First-principles data

According to PBEsol, TaFe3 (Pm-3m, cubic) has a volume of 11.9 Å³ per atom.